Simulation summary

In2TeS4 [I4/m] by r2SCAN+rVV10 -> density ρ 4.51 g/cm³, energy above the convex hull of competing phases 48 meV/atom, E_coh 3.38 eV/atom